Simulation summary

Crystal & System & Method & Remark & Polar cation–anion off-centring along the film normal in cation layer 13 [Å] & Polar cation–anion off-centring along the film normal in cation layer 14 [Å] & Polar cation–anion off-centring along the film normal in cation layer 15 [Å] & Polar cation–anion off-centring along the film normal in cation layer 16 [Å] \\
\hline
a shorted capacitor of tetragonal (P4mm) KNbO3 (001) between TiN(001) electrodes & 16 cation planes thick, ending in NbO2 below and KO above, rock-salt TiN strained to fit the film, started as one domain, polarized away from the top interface, planes counted from the interface that the polarization points away from & r²SCAN+rVV10 & not checked against measurements; the electrode is strained by up to 6.0% & 0.07 & 0.09 & 0.02 & 0.00 \\